First-principles data

With OFR2, we obtain for pyrite-type MnTe2 a net magnetization of 1.08 μB/atom.